Computed values

alpha-quartz SiO2 (space group P3221), Cr on Si's site, charge 0, spin 1, about C2 symmetry, nucleus: O with 2 Si at 1.61 Å, 3.53 Å from the atom with the most spin, mean of 2 alike by PBEsol on HSE06 geometries → ¹⁷O hyperfine coupling (Axx + Ayy + Azz)/3 -1.00 MHz, ¹⁷O dipolar hyperfine coupling T (A∥ = a_iso + 2T) -0.28 MHz, e²qQ/h for ¹⁷O -5.14 MHz, Voronoi spin population of the atom 0.002 electrons
monoclinic hafnium oxide (space group P2_1/c, no. 14), Mo-on-Hf substitution, charge 0, spin 1, about C1 symmetry, nucleus: O with 1 Mo at 2.13 Å and 3 Hf at 2.14 to 2.25 Å, 2.13 Å from the atom with the most spin by r2SCAN on HSE06 geometries (remark: in a test radical the isotropic part was over 25% off the all-electron value) → ¹⁷O hyperfine coupling (Axx + Ayy + Azz)/3 -2.75 MHz, ¹⁷O dipolar hyperfine coupling T (A∥ = a_iso + 2T) -2.39 MHz
alpha-alumina, H-O pair (H_i–O_i), charge 0, spin 1/2, about C1 symmetry, nucleus: O with 2 Al at 1.80 to 1.89 Å and 1 O at 1.86 Å, part of the defect and with the most spin by HSE (remark: this charge is never the stable one) → ¹⁷O hyperfine coupling (Axx + Ayy + Azz)/3 -66.5 MHz, ¹⁷O dipolar hyperfine coupling T (A∥ = a_iso + 2T) -104 MHz, e²qQ/h for ¹⁷O -8.20 MHz, asymmetry parameter η 0.66, Voronoi spin population of the atom 0.596 electrons, site-projected net spin of s character (PAW sphere) 0.012 electrons